[SG4] C14H14I6Sn (space group Cc, no. 9), pressurized to 3 GPa: calculated electronic band gap = 0.24 eV